First-principles data

Y3BiRu4O14 (R-3m) by PBEsol+U => ε_s 26.1
CaLaFeWO6 (P1) by r²SCAN+U and HSE06 => ε_s 22.8